Relaxed structures from a DFT study of CH3CH2I adsorbed on Ir(111) precovered with 2.9 CH2CHCH2 per nm²

They can include metastable forms and reference structures, such as a clean host or a free molecule. Learned potentials proposed many of the starting structures, and made any amorphous part.

A slab (C11H20IIr96), relaxed in rev-vdW-DF2 with the first 64 atoms held:
128
Lattice="10.9144 0 0 -5.4572 9.4522 0 0 0 30" pbc="T T F"
Ir 1.364 0.788 6
Ir 4.093 0.788 6
Ir 6.822 0.788 6
Ir 9.55 0.788 6
Ir 0 3.151 6
Ir 2.729 3.151 6
Ir 5.457 3.151 6
Ir 8.186 3.151 6
Ir -1.364 5.514 6
Ir 1.364 5.514 6
Ir 4.093 5.514 6
Ir 6.822 5.514 6
Ir -2.729 7.877 6
Ir 0 7.877 6
Ir 2.729 7.877 6
Ir 5.457 7.877 6
Ir 0 0 8.228
Ir 2.729 0 8.228
Ir 5.457 0 8.228
Ir 8.186 0 8.228
Ir -1.364 2.363 8.228
Ir 1.364 2.363 8.228
Ir 4.093 2.363 8.228
Ir 6.822 2.363 8.228
Ir -2.729 4.726 8.228
Ir 0 4.726 8.228
Ir 2.729 4.726 8.228
Ir 5.457 4.726 8.228
Ir -4.093 7.089 8.228
Ir -1.364 7.089 8.228
Ir 1.364 7.089 8.228
Ir 4.093 7.089 8.228
Ir 0 1.575 10.456
Ir 2.729 1.575 10.456
Ir 5.457 1.575 10.456
Ir 8.186 1.575 10.456
Ir -1.364 3.938 10.456
Ir 1.364 3.938 10.456
Ir 4.093 3.938 10.456
Ir 6.822 3.938 10.456
Ir -2.729 6.301 10.456
Ir 0 6.301 10.456
Ir 2.729 6.301 10.456
Ir 5.457 6.301 10.456
Ir -4.093 8.665 10.456
Ir -1.364 8.665 10.456
Ir 1.364 8.665 10.456
Ir 4.093 8.665 10.456
Ir 1.364 0.788 12.684
Ir 4.093 0.788 12.684
Ir 6.822 0.788 12.684
Ir 9.55 0.788 12.684
Ir 0 3.151 12.684
Ir 2.729 3.151 12.684
Ir 5.457 3.151 12.684
Ir 8.186 3.151 12.684
Ir -1.364 5.514 12.684
Ir 1.364 5.514 12.684
Ir 4.093 5.514 12.684
Ir 6.822 5.514 12.684
Ir -2.729 7.877 12.684
Ir 0 7.877 12.684
Ir 2.729 7.877 12.684
Ir 5.457 7.877 12.684
Ir 10.905 0.002 14.886
Ir -1.361 2.363 14.923
Ir 1.361 2.351 14.913
Ir 4.091 2.355 14.912
Ir 6.843 2.367 14.901
Ir -2.706 4.726 14.92
Ir 0.003 4.727 14.91
Ir 2.732 4.728 14.889
Ir 5.48 4.73 14.894
Ir -4.081 7.074 14.933
Ir -1.364 7.062 14.932
Ir 1.376 7.087 14.927
Ir 4.104 7.075 14.925
Ir -2.73 9.442 14.893
Ir 0.009 9.435 14.888
Ir 2.729 9.444 14.914
Ir 1.403 3.928 17.031
Ir 4.104 8.644 17.042
Ir -1.371 8.674 17.033
Ir 5.478 1.578 17.055
Ir 4.12 3.926 17.051
Ir 6.84 3.892 17.051
Ir -4.106 8.697 17.059
Ir 8.175 1.534 17.162
Ir -0.019 1.562 17.183
Ir 2.747 1.576 17.157
Ir -1.316 3.945 17.153
Ir -2.697 6.319 17.225
Ir 0.051 6.298 17.174
Ir 2.758 6.254 17.153
Ir 5.454 6.31 17.163
Ir 1.33 8.686 17.151
C 8.794 1.334 19.188
C -0.794 2.008 19.172
C -0.908 3.494 19.197
C 2.203 6.155 19.202
C 0.833 6.749 19.167
C 0.868 8.241 19.189
C 7.032 5.736 19.282
C 5.692 6.296 19.282
H 7.108 4.643 19.398
C -2.678 6.492 19.375
H 8.859 0.277 19.488
H 0.011 3.992 19.541
H -0.084 8.695 19.5
H 2.215 5.117 19.566
H 4.929 5.638 19.712
H 5.626 7.322 19.669
H -2.772 7.536 19.69
I 2.787 1.259 19.82
H -0.027 1.571 19.833
H 8.034 1.849 19.799
H 3.985 3.617 19.799
H -1.772 3.851 19.785
H -1.8 5.982 19.772
H 0.095 6.27 19.835
H 2.934 6.763 19.762
H 1.693 8.662 19.789
H 5.915 2.042 19.879
C 4.069 2.876 20.61
C 5.479 2.393 20.83
H 6.099 3.229 21.199
H 3.548 3.217 21.512
H 5.534 1.58 21.567

A slab (C11H20IIr96), relaxed in rev-vdW-DF2 with the first 64 atoms held:
128
Lattice="10.9144 0 0 -5.4572 9.4522 0 0 0 30" pbc="T T F"
Ir 1.364 0.788 6
Ir 4.093 0.788 6
Ir 6.822 0.788 6
Ir 9.55 0.788 6
Ir 0 3.151 6
Ir 2.729 3.151 6
Ir 5.457 3.151 6
Ir 8.186 3.151 6
Ir -1.364 5.514 6
Ir 1.364 5.514 6
Ir 4.093 5.514 6
Ir 6.822 5.514 6
Ir -2.729 7.877 6
Ir 0 7.877 6
Ir 2.729 7.877 6
Ir 5.457 7.877 6
Ir 0 0 8.228
Ir 2.729 0 8.228
Ir 5.457 0 8.228
Ir 8.186 0 8.228
Ir -1.364 2.363 8.228
Ir 1.364 2.363 8.228
Ir 4.093 2.363 8.228
Ir 6.822 2.363 8.228
Ir -2.729 4.726 8.228
Ir 0 4.726 8.228
Ir 2.729 4.726 8.228
Ir 5.457 4.726 8.228
Ir -4.093 7.089 8.228
Ir -1.364 7.089 8.228
Ir 1.364 7.089 8.228
Ir 4.093 7.089 8.228
Ir 0 1.575 10.456
Ir 2.729 1.575 10.456
Ir 5.457 1.575 10.456
Ir 8.186 1.575 10.456
Ir -1.364 3.938 10.456
Ir 1.364 3.938 10.456
Ir 4.093 3.938 10.456
Ir 6.822 3.938 10.456
Ir -2.729 6.301 10.456
Ir 0 6.301 10.456
Ir 2.729 6.301 10.456
Ir 5.457 6.301 10.456
Ir -4.093 8.665 10.456
Ir -1.364 8.665 10.456
Ir 1.364 8.665 10.456
Ir 4.093 8.665 10.456
Ir 1.364 0.788 12.684
Ir 4.093 0.788 12.684
Ir 6.822 0.788 12.684
Ir 9.55 0.788 12.684
Ir 0 3.151 12.684
Ir 2.729 3.151 12.684
Ir 5.457 3.151 12.684
Ir 8.186 3.151 12.684
Ir -1.364 5.514 12.684
Ir 1.364 5.514 12.684
Ir 4.093 5.514 12.684
Ir 6.822 5.514 12.684
Ir -2.729 7.877 12.684
Ir 0 7.877 12.684
Ir 2.729 7.877 12.684
Ir 5.457 7.877 12.684
Ir 2.735 0.008 14.918
Ir 5.45 0.004 14.919
Ir 4.084 2.343 14.93
Ir -1.356 2.367 14.897
Ir 1.375 2.367 14.917
Ir 6.819 2.352 14.892
Ir -2.709 4.715 14.904
Ir 0.005 4.712 14.923
Ir 2.72 4.726 14.92
Ir 5.452 4.726 14.897
Ir -4.089 7.105 14.889
Ir -1.359 7.094 14.889
Ir 1.383 7.085 14.893
Ir 4.093 7.095 14.906
Ir 2.746 9.438 14.915
Ir 5.462 9.442 14.928
Ir -0.02 1.567 17.029
Ir 8.189 1.574 17.045
Ir 6.805 3.945 17.049
Ir -2.724 6.279 17.032
Ir 0.006 6.323 17.039
Ir 5.458 1.581 17.134
Ir 4.103 3.944 17.06
Ir 2.733 6.309 17.141
Ir 5.494 6.274 17.052
Ir 1.356 8.659 17.059
Ir 2.692 1.588 17.177
Ir 1.371 3.963 17.182
Ir -1.343 8.604 17.159
Ir -4.051 8.651 17.156
Ir -1.383 3.931 17.291
Ir 4.111 8.672 17.299
C 2.269 1.051 19.2
C 2.969 6.657 19.238
C -1.968 8.351 19.182
C -3.304 9.015 19.158
C -0.446 3.49 19.288
C 0.902 4.086 19.257
C 4.109 7.59 19.27
C -1.65 4.242 19.413
H 5.097 7.142 19.45
C 3.994 9.002 19.426
H -0.513 2.415 19.5
H -2.026 7.291 19.47
H 1.349 1.53 19.555
H 0.892 5.136 19.576
H 2.042 7.099 19.632
H -1.575 5.297 19.692
H 3.183 5.693 19.715
H 3.029 9.413 19.732
H 10.316 0.104 19.801
H 3.123 1.404 19.803
I 6.041 1.696 19.772
H 1.657 3.518 19.816
H 4.175 3.582 19.787
H 8.369 3.736 19.779
H -4.069 8.567 19.82
H -1.214 8.859 19.805
H 6.245 4.957 20.039
C 4.873 3.391 20.618
C 5.757 4.567 20.947
H 5.135 5.375 21.37
H 4.354 2.953 21.48
H 6.528 4.315 21.689

A slab (C11H20IIr96), relaxed in rev-vdW-DF2 with the first 64 atoms held:
128
Lattice="10.9144 0 0 -5.4572 9.4522 0 0 0 30" pbc="T T F"
Ir 1.364 0.788 6
Ir 4.093 0.788 6
Ir 6.822 0.788 6
Ir 9.55 0.788 6
Ir 0 3.151 6
Ir 2.729 3.151 6
Ir 5.457 3.151 6
Ir 8.186 3.151 6
Ir -1.364 5.514 6
Ir 1.364 5.514 6
Ir 4.093 5.514 6
Ir 6.822 5.514 6
Ir -2.729 7.877 6
Ir 0 7.877 6
Ir 2.729 7.877 6
Ir 5.457 7.877 6
Ir 0 0 8.228
Ir 2.729 0 8.228
Ir 5.457 0 8.228
Ir 8.186 0 8.228
Ir -1.364 2.363 8.228
Ir 1.364 2.363 8.228
Ir 4.093 2.363 8.228
Ir 6.822 2.363 8.228
Ir -2.729 4.726 8.228
Ir 0 4.726 8.228
Ir 2.729 4.726 8.228
Ir 5.457 4.726 8.228
Ir -4.093 7.089 8.228
Ir -1.364 7.089 8.228
Ir 1.364 7.089 8.228
Ir 4.093 7.089 8.228
Ir 0 1.575 10.456
Ir 2.729 1.575 10.456
Ir 5.457 1.575 10.456
Ir 8.186 1.575 10.456
Ir -1.364 3.938 10.456
Ir 1.364 3.938 10.456
Ir 4.093 3.938 10.456
Ir 6.822 3.938 10.456
Ir -2.729 6.301 10.456
Ir 0 6.301 10.456
Ir 2.729 6.301 10.456
Ir 5.457 6.301 10.456
Ir -4.093 8.665 10.456
Ir -1.364 8.665 10.456
Ir 1.364 8.665 10.456
Ir 4.093 8.665 10.456
Ir 1.364 0.788 12.684
Ir 4.093 0.788 12.684
Ir 6.822 0.788 12.684
Ir 9.55 0.788 12.684
Ir 0 3.151 12.684
Ir 2.729 3.151 12.684
Ir 5.457 3.151 12.684
Ir 8.186 3.151 12.684
Ir -1.364 5.514 12.684
Ir 1.364 5.514 12.684
Ir 4.093 5.514 12.684
Ir 6.822 5.514 12.684
Ir -2.729 7.877 12.684
Ir 0 7.877 12.684
Ir 2.729 7.877 12.684
Ir 5.457 7.877 12.684
Ir 5.465 0.005 14.914
Ir -1.363 2.36 14.888
Ir 1.371 2.369 14.907
Ir 4.114 2.365 14.887
Ir 6.83 2.355 14.926
Ir -2.727 4.724 14.91
Ir 0.007 4.738 14.913
Ir 2.734 4.731 14.899
Ir 5.481 4.74 14.933
Ir -4.082 7.07 14.92
Ir -1.362 7.086 14.925
Ir 1.356 7.096 14.888
Ir 4.112 7.087 14.931
Ir -2.72 9.43 14.899
Ir 5.466 9.433 14.894
Ir 2.746 9.45 14.924
Ir 0.023 1.56 17.05
Ir 2.736 1.556 17.046
Ir -1.336 3.912 17.031
Ir 4.08 3.939 17.035
Ir -4.044 8.672 17.05
Ir 1.386 8.665 17.044
Ir 8.241 1.574 17.149
Ir 2.692 6.3 17.055
Ir 5.421 1.596 17.155
Ir 1.375 3.92 17.162
Ir 6.853 3.897 17.173
Ir -2.712 6.256 17.155
Ir 0.002 6.329 17.203
Ir 5.454 6.267 17.225
Ir -1.335 8.694 17.159
Ir 4.084 8.665 17.16
C 8.054 2.096 19.201
C 5.581 2.24 19.187
C 6.866 3.002 19.166
C -2.126 6.122 19.2
C -0.791 6.788 19.185
C -0.9 8.276 19.196
C 5.37 7.584 19.284
C 4.237 8.493 19.281
C 5.28 6.164 19.374
H -4.549 8.038 19.407
H 4.723 2.863 19.487
H -2.083 5.076 19.538
H 0.03 8.769 19.515
H 2.62 1.562 19.649
H 8.97 2.584 19.567
H 9.914 0.034 19.689
H 4.314 5.745 19.675
H 3.307 8.069 19.683
H 7.877 1.157 19.753
H 5.609 1.323 19.801
H 6.922 3.88 19.834
I 1.492 3.965 19.848
H 6.144 5.636 19.779
H -2.876 6.675 19.793
H -1.752 8.661 19.787
H -0.035 6.371 19.876
H 1.023 1.39 20.449
C 1.988 1.911 20.483
C 2.666 1.892 21.83
H 3.611 2.452 21.817
H 2.901 0.846 22.091
H 2.025 2.299 22.626

A slab (C11H20IIr96), relaxed in rev-vdW-DF2 with the first 64 atoms held:
128
Lattice="10.9144 0 0 -5.4572 9.4522 0 0 0 30" pbc="T T F"
Ir 1.364 0.788 6
Ir 4.093 0.788 6
Ir 6.822 0.788 6
Ir 9.55 0.788 6
Ir 0 3.151 6
Ir 2.729 3.151 6
Ir 5.457 3.151 6
Ir 8.186 3.151 6
Ir -1.364 5.514 6
Ir 1.364 5.514 6
Ir 4.093 5.514 6
Ir 6.822 5.514 6
Ir -2.729 7.877 6
Ir 0 7.877 6
Ir 2.729 7.877 6
Ir 5.457 7.877 6
Ir 0 0 8.228
Ir 2.729 0 8.228
Ir 5.457 0 8.228
Ir 8.186 0 8.228
Ir -1.364 2.363 8.228
Ir 1.364 2.363 8.228
Ir 4.093 2.363 8.228
Ir 6.822 2.363 8.228
Ir -2.729 4.726 8.228
Ir 0 4.726 8.228
Ir 2.729 4.726 8.228
Ir 5.457 4.726 8.228
Ir -4.093 7.089 8.228
Ir -1.364 7.089 8.228
Ir 1.364 7.089 8.228
Ir 4.093 7.089 8.228
Ir 0 1.575 10.456
Ir 2.729 1.575 10.456
Ir 5.457 1.575 10.456
Ir 8.186 1.575 10.456
Ir -1.364 3.938 10.456
Ir 1.364 3.938 10.456
Ir 4.093 3.938 10.456
Ir 6.822 3.938 10.456
Ir -2.729 6.301 10.456
Ir 0 6.301 10.456
Ir 2.729 6.301 10.456
Ir 5.457 6.301 10.456
Ir -4.093 8.665 10.456
Ir -1.364 8.665 10.456
Ir 1.364 8.665 10.456
Ir 4.093 8.665 10.456
Ir 1.364 0.788 12.684
Ir 4.093 0.788 12.684
Ir 6.822 0.788 12.684
Ir 9.55 0.788 12.684
Ir 0 3.151 12.684
Ir 2.729 3.151 12.684
Ir 5.457 3.151 12.684
Ir 8.186 3.151 12.684
Ir -1.364 5.514 12.684
Ir 1.364 5.514 12.684
Ir 4.093 5.514 12.684
Ir 6.822 5.514 12.684
Ir -2.729 7.877 12.684
Ir 0 7.877 12.684
Ir 2.729 7.877 12.684
Ir 5.457 7.877 12.684
Ir 5.452 0 14.929
Ir 8.192 0.004 14.91
Ir 1.372 2.37 14.905
Ir 4.103 2.363 14.889
Ir 6.827 2.354 14.924
Ir 9.541 2.36 14.887
Ir 0.007 4.729 14.897
Ir 2.735 4.741 14.918
Ir 5.47 4.726 14.905
Ir 8.177 4.739 14.938
Ir -1.367 7.088 14.931
Ir 1.384 7.099 14.888
Ir 4.104 7.086 14.924
Ir 6.824 7.069 14.917
Ir -2.725 9.431 14.892
Ir 5.461 9.428 14.902
Ir 0.016 1.559 17.045
Ir 2.726 1.558 17.05
Ir -1.327 3.931 17.036
Ir 4.092 3.914 17.031
Ir 1.365 8.666 17.046
Ir 0.059 6.296 17.056
Ir -4.119 8.672 17.051
Ir 5.418 1.579 17.151
Ir 8.235 1.591 17.151
Ir 1.374 3.92 17.163
Ir 6.813 3.898 17.174
Ir -2.7 6.27 17.222
Ir 2.746 6.33 17.203
Ir 5.464 6.252 17.151
Ir -1.337 8.662 17.156
Ir 4.081 8.694 17.159
C 5.625 2.094 19.203
C 8.097 2.238 19.183
C 6.813 3 19.166
C 4.888 6.119 19.197
C 3.553 6.786 19.183
C 3.667 8.274 19.199
C -2.612 7.59 19.286
C -1.477 8.498 19.279
C -2.517 6.17 19.37
H -3.607 8.043 19.418
H 8.957 2.862 19.474
H 4.843 5.072 19.533
H 2.742 8.769 19.528
H 0.147 1.563 19.644
H 4.71 2.579 19.578
H 3.763 0.041 19.685
H -1.548 5.755 19.669
H -0.547 8.073 19.679
H 5.808 1.154 19.752
H 8.074 1.323 19.801
H 6.759 3.878 19.835
H 7.536 5.637 19.776
H 5.639 6.67 19.793
H 4.526 8.652 19.785
I 1.279 3.961 19.854
H 2.798 6.369 19.874
H 1.742 1.384 20.446
C 0.778 1.907 20.48
C 0.097 1.884 21.826
H -0.847 2.446 21.813
H -0.141 0.837 22.082
H 0.737 2.286 22.625
